Calculated properties

Compound  Space group  System  Theory  Volume per atom [Å³ per atom]
ZrInSn2  P4/mmm  -  DFT-HSE06  23
SrLaAg<sub>2</sub>Si<sub>2</sub>  No. 164  -  DFT-r2SCAN  24
scheelite-type BaWO4  I41/a  -  sX-LDA  16
CsRbTe<sub>2</sub>  No. 26  -  DFT-r2SCAN  43
Au<sub>2</sub>CuSbSe<sub>4</sub>  No. 121  external pressure of 1.5 GPa  r2SCAN+SOC  25
Y<sub>2</sub>AuZnSi<sub>2</sub>  No. 187  -  DFT-PBEsol  20
CaMo<sub>2</sub>O<sub>4</sub>  No. 141  -  DFT-PBEsol  11
La<sub>3</sub>Au<sub>3</sub>SbAs<sub>2</sub>H<sub>3</sub>  No. 146  -  DFT-r2SCAN  20